HSE06 ΔSCF on r2SCAN+rVV10 geometries predicts that an N atom (in C8H21HfN2; bonded to 2 C and Hf; one of 2 alike) of the adsorbed product of the step O-Hf(NEt2)3* → O-HfH(NEt2)2* + EtN=CHMe (earlier: Hf(NEt2)4 binds at O-H and loses NEt2 as HNEt2) on α-cristobalite SiO<sub>2</sub>(101) surface with 4.9 single silanol groups per nm² (adsorption density 0.61 nm⁻²) (remark: not checked against measurements; the product may have lower forms) has a ΔBE N 1s vs. TDEAH(g), N bonded to 2 C and Hf of 0.08 eV.
r2SCAN+rVV10 gives a Zn cluster of 5 atoms on the Si(111) surface, each top Si site bearing a single CH<sub>3</sub> (most stable isomer lying flat on the surface) a shortest Zn-Zn distance in the cluster of 2.66 Å, a nearest-neighbour distance to surface H of 2.86 Å, a total Bader charge of the cluster of 0.06 e, a cluster net spin magnetic moment from Hirshfeld analysis of 0.0 μB and an adhesion energy from a single-point free-cluster reference at the supported geometry (positive if bound) of 0.70 eV.
r2SCAN+rVV10 predicts that Zn_2 on clean tetragonal W<sub>2</sub>N(001) (β-Mo<sub>2</sub>N structure) (without surface reaction) (remark: this method missed its lab check; the program warned about an electronic state; the slab's magnetism may be an artefact; the surface is metastable, as it has a lower form) has a heaped or upright minus flat-lying energy difference of 1.13 eV.
r2SCAN+rVV10 gives a surface Si atom (bonded to 4 Co and 3 Si, and to Mo of the adsorbate; 1.5 Å below the adsorbate-free surface's top heavy atom) beside reacted MoOCl4 (split into Cl2MoO (on Co and Si), Cl (on Si) and Cl (on Co and Si)) on adsorbate-free CoSi<sub>2</sub>(111) cut to expose an intact Si-Co-Si sandwich layer (adsorption density 0.91 nm⁻²) (remark: other products may be lower) a minimum bond distance r<sub>min</sub>(Si–Co) of 2.20 Å, a largest bond length d(Si–Co) of 2.36 Å, a shortest Si–Si bond length of 2.56 Å, a d<sub>max</sub>(Si–Si) of 2.61 Å and a Si–Mo(ads) bond length of 2.56 Å.
PBE0-D3(BJ) on r2SCAN+rVV10 geometries gives the reaction Si-O + CH3OH → Si-OCH3 + H-O of one molecule with one Si-O bond in amorphous silicon oxycarbide with 9% C and no H (modelled as Si42C10O64) (at one 1.63 Å bond picked as typical, with the attacked Si bonded to 4 O, and the leaving O to 2 Si at an angle of 134° to the bond) (remark: not checked against measurements; the glass is a bond-switching model) a ΔE(free molecule + empty glass → pre-reaction complex) of -0.59 eV.
PBEsol on r2SCAN+rVV10 geometries predicts that perovskite BaTiO<sub>3</sub> with 1 Zn and 2 Nb both substituting for Ti per 8 formula units (most favorable arrangement found, cell and ions relaxed, space group Cm (No. 8), referred to pseudo-cubic axes a ≤ b ≤ c) (remark: not checked against measurements) has an average BEC of Nb along a of 7.83 e, a site-averaged b-axis Born effective charge of niobium of 6.91 e, a mean niobium Born dynamical charge along c of 6.91 e, an average BEC of Ti along a of 6.06 e, a site-averaged b-axis Born effective charge of titanium of 5.99 e and a mean titanium Born dynamical charge along c of 5.99 e.
PBEsol on HSE06 geometries predicts that N on B's site next to N on B's site in h-BN (space group P63/mmc) (at the measured lattice, charge -1, spin 1/2, about C1 symmetry, nucleus: B with 3 N at 1.45 to 1.48 Å, 2.49 Å from the atom with the most spin) (remark: a lower, rearranged state exists) has an isotropic ¹¹B hyperfine coupling constant of 10.4 MHz, a ¹¹B anisotropic hyperfine constant b (A∥ = a + 2b) of 3.20 MHz, a C<sub>Q</sub>(¹¹B) of 2.99 MHz and an integrated spin magnetization in the atom's Voronoi volume of 0.048 electrons.
RPBE on r2SCAN+rVV10 geometries gives the short-circuited V/o-ZrO<sub>2</sub>/V heterostructure (polar Pca2_1 phase, all layers (111)-oriented) (monodomain film of 6 cation layers, body-centered cubic vanadium strained to match it, abrupt interfaces, cubic fluorite as the nonpolar reference) (remark: not checked against measurements; an electrode reconstructed) an electric field in the film perpendicular to the interfaces (positive in the polarisation direction) of 1.0 MV/cm.
r2SCAN on HSE06 geometries predicts that Ta in an interstitial position in α-Al<sub>2</sub>O<sub>3</sub> (charge -1, spin 1, about C1 symmetry, nucleus: Ta with 5 O at 2.14 to 2.23 Å and 2 Al at 2.34 Å, part of the defect and with the most spin) (remark: transition-metal guests' couplings missed their lab check; this charge is never the stable one; the ground state is unsure; the orbital term is left out, and may be large; the isotropic part lacks core polarization; in a test radical the isotropic part was over 25% off the all-electron value) has a ¹⁸¹Ta anisotropic hyperfine parameter b (A∥ = a + 2b) of -6.71 MHz.
r²SCAN predicts that O on the Sb site in zinc-blende GaSb (space group F-43m, cubic) (M<sub>tot</sub> = 0 μ_B at q = +1, M<sub>tot</sub> = 1 μ_B at q = 0) (remark: one charge is never the lowest (negative U); such barriers missed their lab check, and real ones can be far lower) has a classical barrier for electron capture at charge state +1 (configuration-coordinate diagram) of 0.00 eV, an E<sub>b</sub> (Marcus), electron capture, q = +1 of 0.01 eV, a height of the crossing point above the initial-state minimum in the configuration coordinate diagram, hole capture at q = 0 of 0.00 eV and a Marcus-theory energy barrier to hole capture, initial charge 0 of 0.00 eV.
RPBE on rescaled r2SCAN geometries gives a free-standing 1.08 nm thick (100) film of PtAl2 (space group Fm-3m) (7 atomic layers, both faces Al-terminated, 300 K, current along [001]) (remark: not checked against measurements) a ballistic conductance per unit width of 10.4 G₀/nm, a ballistic conductance per unit cross-sectional area of 0.734 ×10¹⁵ S/m², a ballistic conductance per unit area relative to bulk of 0.817 and a σ/σ<sub>bulk</sub> (same constant τ) of 0.662.
r²SCAN gives Co migration by the vacancy mechanism in RuSi (space group Pm-3m) (on Ru's site, paired with a vacancy of Ru, rich limits set by the pure elements or spontaneous vacancies, ignoring other compounds) (remark: this method missed its lab check; an upper bound; diffusion in real samples may be far faster) a Ru-rich activation energy for diffusion via equilibrium vacancies of 4.65 eV and a Si-rich activation energy for diffusion via equilibrium vacancies of 4.38 eV.